With optB88-vdW//rev-vdW-DF2, we obtain for the reaction cyclo[CCCCHCH]* → CCHCHCC* on Ru(10-15) (remark: not checked against measurements) a reaction energy for separately adsorbed reactants and products of -1.15 eV.

Calculations on the reaction [C2H3N3]* + Mo(CO)6 → [C2H3N3]Mo(CO)5* + CO at a full inhibitor layer of 1,2,4-triazole (bound by triazole → C2H3N3*; 2.6 per nm²) on clean Mo(110) surface (1.54 nm² supercell) with r²SCAN+rVV10 (remark: not checked against measurements) yield an energy of the adsorbed products relative to the separated reactants of -1.41 eV and a net reaction energy with reactants and products at infinite separation of 0.11 eV.